DFT results

Cd3 Hg1 S4 (P-43m, no. 215), P substitutional on S (P_S)
functional: the study of a defect (r²SCAN+rVV10, along one configuration coordinate)
acceptor-related photoluminescence bandwidth (room temperature): 0.29 eV